Calculated properties

Within rev-vdW-DF2, RuCl(CO)(ads) on RuAl(110) with Al/Ru termination is found to have a length of the Ru–C bond in the adsorbed state of 1.96 Å, a length of the C–O bond in the adsorbed state of 1.25 Å and a length of the Ru–Cl bond in the adsorbed state of 2.35 Å.